| Compound | Symmetry | Method | Mean atomic volume [Å³ per atom] |
|---|---|---|---|
| As$_{5}$Ba$_{3}$WY | P$\bar{1}$, No. 2 | r2SCAN meta-GGA | 31 |